First-principles data

β-Si3N4(0001) termination carrying 6.0 NH2 + 6.0 NH per nm², surface N atom (bonded to 2 Si, and to Hf of the adsorbate; 1.5 Å below the adsorbate-free surface's top heavy atom) beside the adsorbed product of the step N-H* + N-Hf(NH2)3* → (N)2Hf(NH2)2* + NH3 (earlier: HfCl4 binds at N-H and loses Cl as HCl, then NH3 replaces the grafted group's Cl with NH2, releasing HCl (three times)), θ = 0.67 nm⁻² by r2SCAN ΔSCF on r2SCAN+rVV10 geometries (remark: its lab check passed, but had no case like this; the product may have lower forms) -> nitrogen 1s ionisation energy referred to the adsorbate-free surface's vacuum level after calibration against a single measured line 399.59 eV, N 1s CLS relative to the substrate component -0.83 eV, initial-state contribution to the substrate-referenced nitrogen 1s binding-energy shift -0.80 eV, final-state (screening) contribution to the N 1s binding energy shift from the substrate line -0.03 eV
a-SiO2 with OH coverage of 4.1 nm⁻², N atom (in C2H6NSi; bonded to 2 C and Si; accepting an H bond from O) of the adsorbed product of the step O-SiH(NMe2)2* → O-SiH(NMeCH2)* + HNMe2 (earlier: SiH(NMe2)3 binds at O-H and loses NMe2 as HNMe2), θ = 0.69 nm⁻² by HSE06 ΔSCF on r2SCAN+rVV10 geometries (remark: its lab check passed, but had no case like this; one small patch, and a learned potential made the glass; the surface is metastable, as it has a lower form; the product may have lower forms) -> nitrogen 1s ionisation energy referred to the adsorbate-free surface's vacuum level after calibration against a single measured line 404.62 eV
aminated m-HfO2(001) (3.8 μ-NH2 nm⁻², 3.8 μ-OH nm⁻²), surface N atom (bonded to 2 H and Hf, and to C of the adsorbate; 1.2 Å above the adsorbate-free surface's top heavy atom) beside intact adsorbed acetic acid, θ = 0.95 nm⁻² by r2SCAN ΔSCF on r2SCAN+rVV10 geometries (remark: its lab check passed, but had no case like this; the surface is metastable, as it has a lower form; at best metastable, as a reacted form is lower; a bond of the surface opens) -> nitrogen 1s ionisation energy referred to the adsorbate-free surface's vacuum level after calibration against a single measured line 404.53 eV
Ru(0001) fully covered with fcc-site H, N atom (in C6H19N2Si, which has no bond to the surface; bonded to H, 2 C and Si) of reacted SiMe2(NMe2)2 (turned into C6H19N2Si (with H from the slab, with no bond to the surface)), θ = 0.99 nm⁻² by r2SCAN ΔSCF on r2SCAN+rVV10 geometries (remark: its lab check passed, but had no case like this; other products may be lower; the hole is probably overscreened in this small cell; a charge-transfer final state, so the main line may lie higher) -> EB(N 1s) (EF = 0, calibrated to one experimental line) 401.86 eV